DFT results

formula	space group	system	functional	calculated band gap [eV]	experiment
CdIn2SiO6	R3	+2.25% biaxial strain in the (0001) plane, other dimensions held	B3LYP	3.05	-
triclinic InNa2AsIBr5	P1	-	MS2	1.42	-
cubic CuLi2As	F-43m	-	hybrid DFT (HSE06)	1.49	-
monoclinic Rb2K2NaF5	C2/m	-	r2SCAN+SOC	6.60	-
rhombohedral SnGe3	R3m	biaxially strained by -0.5% in the (0001) plane	hybrid DFT (HSE06)	0.00	-
tetragonal Pb4S2SeTe	P4mm	uniaxial [100] strain of +4.5%	hybrid DFT (HSE06)	0.25	-
rhombohedral AlInN2	R3m	biaxially strained by +3% in the (10-10) plane, cell otherwise fixed	LAK	1.20	Al0.5In0.5N (alloy, wurtzite, P63mc): optical gap = 2.56 eV (film, sputtered on sapphire, degenerate n-type 10^20-10^21 cm-3, Burstein-Moss shifted)
YMo2Si2C	P4/mmm	-	hybrid DFT (HSE06)	0.00	-